[r²SCAN] amorphous InGaZnO4 cooled from the melt at 270 K/ps, Zn atom (bonded to 4 O; to 5 O without the defect; 3.92 Å from the defect) at an O vacancy holding one H (charge -1; as H on metal; the missing O was bonded to 1 In, 1 Ga and 2 Zn; nearest metals Ga at 1.9 Å, In at 2.2 Å, Zn at 2.2 Å, Zn at 2.7 Å and Zn at 3.6 Å) (remark: such values missed their lab check; a learned potential made the glass; it may ionize in a larger cell; metals trap two of the electrons, and in HSE06 such forms are almost never as stable as charge +1): ⁶⁷Zn NQCC (C_Q) = 27.7 MHz, quadrupolar asymmetry parameter ηQ = 0.46
[r²SCAN] amorphous indium gallium zinc oxide with an atomic ratio of In:Ga:Zn = 1:3:6, Zn atom (with a share of the trapped electrons; neighbours O at 1.95, 2.02 and 2.27 Å; nearest metal In at 2.60 Å; 3.53 Å from the defect) at interstitial H (charge -1; as a hydroxyl; nearest metals Zn at 2.4 Å, Zn at 2.5 Å, Zn at 2.6 Å, Ga at 2.6 Å and Zn at 3.0 Å) (remark: such values missed their lab check; a learned potential made the glass; metals trap two of the electrons, and in HSE06 such forms are almost never as stable as charge +1; includes a lasting rearrangement of the glass; the sign means little, as η is near 1): ⁶⁷Zn NQCC (C_Q) = -24.4 MHz, quadrupolar asymmetry parameter ηQ = 0.93
[LAK on r²SCAN geometries] amorphous oxide of Ga and Zn in the atomic ratio 1:5, Zn atom (bonded to 4 O; to 5 O without the defect; 2.70 Å from the defect) at an O vacancy holding one H (charge -1; as H on metal; the missing O was bonded to 4 Zn; nearest metals Zn at 1.7 Å, Zn at 2.1 Å, Zn at 2.2 Å, Zn at 2.7 Å and Ga at 3.1 Å) (remark: such values missed their lab check; a learned potential made the glass; it may ionize in a larger cell; metals trap two of the electrons, and in HSE06 such forms are almost never as stable as charge +1): ⁶⁷Zn NQCC (C_Q) = 23.2 MHz